crystal	space group	method	result
Mn4SnS8	R-3m	r²SCAN	DOS at EF with SOC 0.45 per eV per atom
Mg2Co5PtB2	P4/mbm	r²SCAN	DOS at EF with SOC 0.53 per eV per atom; cohesive energy with SOC 4.52 eV per atom
V3W3B8	Pmm2	r²SCAN	DOS at EF with SOC 0.33 per eV per atom; cohesive energy with SOC 6.77 eV per atom
WMo2NiB3	Cmcm	r²SCAN	DOS at EF with SOC 0.33 per eV per atom
Li4Pt2PbGe	P-4m2	r²SCAN	DOS at EF with SOC 0.34 per eV per atom
MgHf2In3	Cmmm	r²SCAN	DOS at EF with SOC 0.34 per eV per atom
RhCuSn4	I41/amd	r²SCAN	DOS at EF with SOC 0.34 per eV per atom
MnAuAl	P63/mmc	r²SCAN	DOS at EF with SOC 0.27 per eV per atom
Zr6RuSb2	P-62m	r²SCAN	DOS at EF with SOC 0.96 per eV per atom
LuPtAl	Pnma	r²SCAN	DOS at EF with SOC 0.39 per eV per atom; cohesive energy with SOC 5.56 eV per atom
Zr3NiRhPtAl3	P-6	r²SCAN	DOS at EF with SOC 0.41 per eV per atom; cohesive energy with SOC 5.64 eV per atom
NiPtZnIn	F-43m	r²SCAN	DOS at EF with SOC 0.47 per eV per atom
Sr2Pt3CuSi4	P-4m2	r²SCAN	DOS at EF with SOC 0.41 per eV per atom
Ag2MgInTe4	I-4	r²SCAN+rVV10	DOS at EF with SOC 0.54 per eV per atom
Ca3AgAu6Ge4	Imm2	r²SCAN	DOS at EF with SOC 0.31 per eV per atom
Au2PtAl	P4mm	r²SCAN	DOS at EF with SOC 0.29 per eV per atom
TlCe2Se6	Immm	r²SCAN+rVV10	DOS at EF with SOC 0.57 per eV per atom
Mg2IrSi2	P4/mbm	r²SCAN	DOS at EF with SOC 0.14 per eV per atom; cohesive energy with SOC 4.32 eV per atom
CaPd2Au4	I4/mmm	r²SCAN	DOS at EF with SOC 0.33 per eV per atom
La4Fe3IrSi4	P-4m2	r²SCAN	DOS at EF with SOC 0.67 per eV per atom; cohesive energy with SOC 5.12 eV per atom
CuAg2Au8	C2/m	r²SCAN	DOS at EF with SOC 0.28 per eV per atom
WRhIr2	Amm2	r²SCAN	DOS at EF with SOC 0.59 per eV per atom; cohesive energy with SOC 6.75 eV per atom
La2SnP	Cmcm	r²SCAN+rVV10	DOS at EF with SOC 0.48 per eV per atom
Au6InSn	P4/mmm	r²SCAN	DOS at EF with SOC 0.28 per eV per atom
MnCuAu6	C2/m	r²SCAN	DOS at EF with SOC 0.33 per eV per atom
Hf2ZrCu4Ge4	Immm	r²SCAN	DOS at EF with SOC 0.41 per eV per atom
Au5Al2Bi	Immm	r²SCAN	DOS at EF with SOC 0.34 per eV per atom
Ba2Au6GeSi	C2/m	r²SCAN	DOS at EF with SOC 0.36 per eV per atom
Au5Sn4Sb	R-3m	r²SCAN	DOS at EF with SOC 0.45 per eV per atom
CuSn3As4	Pmn21	r²SCAN+rVV10	DOS at EF with SOC 0.28 per eV per atom
CuAu4Zn2Ge	R-3m	r²SCAN	DOS at EF with SOC 0.27 per eV per atom
SrIr2Ga5	Immm	r²SCAN	DOS at EF with SOC 0.41 per eV per atom